[r2SCAN] zinc-blende GaAs(110) slab, 4.0 Å film: valence band maximum below the vacuum level = 5.47 eV; vs experimental value: ionisation energy 5.5 eV (zinc blende, single crystal, (110) face, cleaved in UHV)
[PET-OMAD-S+D3(BJ) (machine-learned potential)] Se5S4 (P1): bulk modulus K = 30 GPa
[PBE] 2H-Si0.5Ge0.5(10-10) slab, 6.8 Å film, hydrogen-capped: electron affinity χ = 3.51 eV
[r2SCAN] Ga4PAsSb2 (P1): unit-cell edge length a = 4.137 Å, b-axis length = 7.167 Å, length of lattice vector c = 7.179 Å
[PET-OMAD-S (machine-learned potential)] hexagonal Na3Bi (P63/mmc): average volume per atom = 30.6 Å3/atom
[PBEsol] Na2CdSnSe4(010) slab (C2/m), 8.0 Å film: mean nearest-neighbour (NN) spacing = 2.660 Å, extent of the slab's atomic coordinates along the surface normal = 6.976 Å, min. internuclear distance = 2.535 Å
[r2SCAN] Sr2ZnWO6(010) slab (P21/c), 11.2 Å film: electron affinity χ = 3.76 eV
[SevenNet-0 (machine-learned potential)] ZrCo2 (Fd-3m), neutral Co-on-Zr antisite, 24-atom cell, Co-rich: formation enthalpy = 0.00 eV
[r2SCAN] NbMoN2 (Pmm2), Ta substituting for Nb, 1 in 8: D(E) averaged from about 0.4 eV below to about 0.4 eV above E_F = 0.384 states/eV per atom
[PBE+D3(BJ)] In5GaSe5S (P3m1), neutral Se vacancy (site 2 of 5), 36-atom cell: mean radial displacement of the defect's first coordination shell (positive outward) = 0.125 Å, maximum host-atom displacement = 0.962 Å
[PBEsol+D3(BJ)] 4H-SnS2, nanosheet, 1 layer: cleaving energy = 0.61 J m-2
[LDA] LuTlAsCl (R3m), nanosheet, 4 layers (remark: doubtful): electron affinity χ = 5.20 eV